First-principles data

bare cubic TaN(100), distorted, surface Ta atom (bonded to 4 N, and to N of the adsorbate; 0.5 Å below the adsorbate-free surface's top heavy atom) beside intact adsorbed HfCp(NMe2)3, coverage 0.65 per nm² by PBEsol ΔSCF on r²SCAN+rVV10 geometries (remark: its lab check passed, but had no case like this; the thin slab distorts; the surface is metastable, as it has a lower form; the slab is probably too thin, so it may be 0.4 eV off; its calibration, in a metal, may not carry over; a bond of the surface opens) → core-level Ta 4f7/2 binding energy (from the Fermi level, calibrated to one measured line) 23.24 eV
bare Ta(110), surface Ta atom (bonded to H and 10 Ta; level with the adsorbate-free surface's top heavy atom; one of 2 alike) beside reacted EtOH (split into C2H5O (on Ta) and H (on Ta)), coverage 0.81 per nm² by PBEsol ΔSCF on r²SCAN+rVV10 geometries (remark: other products may be lower) → core-level Ta 4f7/2 binding energy (from the Fermi level, calibrated to one measured line) 22.00 eV, core-level Ta 4f7/2 binding-energy shift (relative to the substrate's own line) 0.44 eV
dehydrated amorphous SiO2 surface exposing strained silicon atoms and bearing 1.4 free OH groups per square nanometer, Ta atom (in Cl5Ta; bonded to 5 Cl, and to O of the surface) of reacted TaCl5 (inserted into a surface Si-O bond), θ = 0.69 nm⁻² by PBEsol ΔSCF on r²SCAN+rVV10 geometries (remark: its lab check passed, but had no case like this; one small patch, and a learned potential made the glass; the surface is metastable, as it has a lower form; its calibration, in a metal, may not carry over; other products may be lower; less sure for a transition metal in a compound) → core-level Ta 4f7/2 binding energy (from the vacuum level of the adsorbate-free surface, calibrated to one measured line) 32.11 eV
bare Ir(111) surface, Ta atom (bonded to 5 N, and to 2 Ir of the surface) of intact adsorbed Ta(NMe2)5, θ = 0.98 nm⁻² by r²SCAN ΔSCF on r²SCAN+rVV10 geometries (remark: its lab check passed, but had no case like this; partly dissociated, with a bond stretched by over 18%; its calibration, in a metal, may not carry over; less sure for a transition metal in a compound) → core-level Ta 4f7/2 binding energy (from the Fermi level, calibrated to one measured line) 24.40 eV
a-Al2O3 with OH coverage of 7.2 nm⁻², Ta atom (bonded to 5 F, and to 3 O of the surface) of intact adsorbed TaF5, θ = 0.90 nm⁻² by PBEsol ΔSCF on r²SCAN+rVV10 geometries (remark: its lab check passed, but had no case like this; one small patch, and a learned potential made the glass; the surface is metastable, as it has a lower form; its calibration, in a metal, may not carry over; a bond of the surface opens; less sure for a transition metal in a compound) → core-level Ta 4f7/2 binding energy (from the vacuum level of the adsorbate-free surface, calibrated to one measured line) 32.00 eV
clean C54-TiSi2(001), Ta atom (bonded to 5 Cl, and to 2 Si and 2 Ti of the surface) of intact adsorbed TaCl5, θ = 0.64 nm⁻² by r²SCAN ΔSCF on r²SCAN+rVV10 geometries (remark: its lab check passed, but had no case like this; the thin slab distorts; the surface is metastable, as it has a lower form; its calibration, in a metal, may not carry over; at best metastable, as a reacted form is lower; less sure for a transition metal in a compound) → core-level Ta 4f7/2 binding energy (from the Fermi level, calibrated to one measured line) 23.67 eV
H-covered Si(100)-p(2×1) with all dimers doubly occupied (one H per dimer Si), Ta atom (bonded to 5 F and H) of intact adsorbed TaF5, θ = 0.85 nm⁻² by HSE06 ΔSCF on r²SCAN+rVV10 geometries (remark: its lab check passed, but had no case like this; its calibration, in a metal, may not carry over; less sure, as electrons probably drifted into a level that the hole pulls down; less sure for a transition metal in a compound) → core-level Ta 4f7/2 binding energy (from the vacuum level of the adsorbate-free surface, calibrated to one measured line) 33.28 eV